DFT results

| Crystal | Symmetry | Case | Method | Remark | Height of the crossing point above the initial-state minimum in the configuration coordinate diagram, hole capture at q = -2 [eV] |
|---|---|---|---|---|---|
| tetragonal strontium titanium trioxide | I4/mcm, no. 140 | Hg-for-Ti substitution, N↑ − N↓ equivalent to 1 μB at q = -1 and 0 μB at q = -2 | HISS | one charge is never the lowest (negative U); the carrier changes its orbital on the way; depends on the cell's size; may include a distortion of the host itself; from an extrapolated curve; such barriers missed their lab check, and real ones can be far lower | 0.01 |